Computed values

r²SCAN+rVV10 run on C11H13NO (#4) finished: volume = 8.6 A^3/atom
r²SCAN run on ZrIr3Si2 (C2/m) finished: mean Bader basin volume V_Bader of Zr = 13.6 Å3, mean Bader basin volume V_Bader of Ir = 20.3 Å3, mean Bader basin volume V_Bader of Si = 9.0 Å3
r²SCAN+rVV10 run on C10H16N10S2Zn (#15) finished: conduction-band density-of-states effective mass = 8.3 mₑ, effective DOS Nc (T = 300 K) = 6e+20 cm⁻³, CB1–CB2 separation = 0.00 eV, hole effective mass = 21 mₑ, m*_DOS,h = 12 mₑ, VB effective density of states at 300 K = 1e+21 cm⁻³
r²SCAN run on Pd2HgRbF8 (#2) finished: VB effective density of states at 300 K = 2.8e+20 cm⁻³, valence-band separation Ev1 − Ev2 within the VBM spin channel = 0.32 eV, energy separation between the spin-up and spin-down valence-band maxima = 0.50 eV
r²SCAN run on AuTaTiC (#160) finished: volume-specific absorption cross-section σ_abs/V of a small sphere in H₂O (400–700 nm) = 15 μm²/μm³, volume-specific absorption cross-section σ_abs/V of a small sphere in H₂O (700–1350 nm) = 4.4 μm²/μm³
r²SCAN+rVV10 run on HoSrCsCl6 (#149) finished: hole effective mass in the ab plane = 15 mₑ, effective hole mass along the crystallographic c axis = 8.8 mₑ
r²SCAN run on dititanium carbide (#60) finished: L* value = 71, a* value = 1, CIE 1976 b* coordinate = 1, C* (CIELAB color) = 1
r²SCAN run on AgMg4Y (#51) finished: bulk modulus B0 = 50 GPa
r²SCAN run on Pt3Pu2Si5 (#72) finished: Pu 6d projected DOS at the Fermi level (states/eV per Pu atom) = 0.23, Pu 5f projected DOS at the Fermi level (states/eV per Pu atom) = 1.55, Pt 5d projected DOS at the Fermi level (states/eV per Pt atom) = 0.14, Si 3p projected DOS at the Fermi level (states/eV per Si atom) = 0.13
r²SCAN run on Ga4Ni3MgLa2 (#115) finished: magnitude of CQ(Mg) = 1.63 MHz, highest zero-field quadrupole resonance frequency of the Mg nuclei = 0.490 MHz
r²SCAN run on Pt3V12As (#47) finished: 4p-projected electron count per As site in the occupied bands = 3.8, DOS-weighted average of E − EF over occupied As 4p states = -5.08 eV
r²SCAN run on CrYGeO5 (#55) finished: site-averaged Cr spin moment (incl. induced contributions) = 2.93 Bohr magnetons
r²SCAN run on Ca2Pd4Ge3Sb (P-4m2) finished: DOS(EF) = 0.44 per eV per atom
r²SCAN+rVV10 run on C15H12ClF2N3O3 (#2) finished: electron effective mass m* = 8.70 mₑ
r²SCAN run on EuMoO4Cl (P-1) finished: conduction-band density-of-states effective mass = 13 mₑ, effective DOS Nc (T = 300 K) = 1.1e+21 cm⁻³, energy offset of the next same-spin conduction band = 0.00 eV, exchange splitting between the conduction band minima of the two spin channels = 3.07 eV, hole effective mass = 3.7 mₑ, m*_DOS,h = 5.5 mₑ
r²SCAN run on Y2HfSe5 (Pnma) finished: mean Bader basin volume V_Bader of Y = 15.2 Å3, mean Bader basin volume V_Bader of Hf = 13.2 Å3, mean Bader basin volume V_Bader of Se = 28.5 Å3